DFT results

According to DFT (r2SCAN), rhombohedral NaSr₃NbO₆ (sodium strontium niobium oxide) [R3̄c, no. 167] has an E_form of -2.98 eV per atom.

At the DFT (r2SCAN) level, trigonal TiLaSbO₆ [P312, no. 149] shows a density of 5.48 g/cm^3, a formation energy ΔEcp relative to the most competing phases of 8 meV/atom and a crystal binding energy relative to isolated atoms of 5.98 eV per atom.

According to r²SCAN+rVV10, BeSO4 [I-4] has a total magnetic moment per atom of 0.00 μB/atom.

At the the study of a defect (r²SCAN+rVV10, against HSE06's band edges) level, interstitial H (Hᵢ) in orthorhombic PbThSe₃ (lead thorium selenide) [Pnma, no. 62] shows a defect formation energy (DFE) with EF at the center of the band gap, under defect-favoring growth conditions of 1.19 eV.